wurtzite AlN, defect pair of Al-site Ga and Al-site Mg, charge 0, spin 1/2, about Cs symmetry, nucleus: Al with 4 N at 1.88 to 1.89 Å, 2.89 Å from the atom with the most spin / HSE06 hybrid DFT / quadrupole coupling eQVzz/h of ²⁷Al: 1.29 MHz / field-gradient asymmetry η: 0.42 / net spin on the atom (in its Voronoi cell): -0.005 electrons / net p spin on the atom (in its PAW sphere): -0.002 electrons / net d spin on the atom (in its PAW sphere): -0.001 electrons
alpha-Al2O3, defect pair of Al-site Mg and a Cu interstitial, charge -1, spin 1/2, about C3 symmetry, nucleus: Al with 3 O at 1.79 Å and 1 Cu at 2.12 Å, with the most spin / PBEsol on HSE06 geometries (remark: this charge is never the stable one) / quadrupole coupling eQVzz/h of ²⁷Al: -12.9 MHz / net spin on the atom (in its Voronoi cell): 0.205 electrons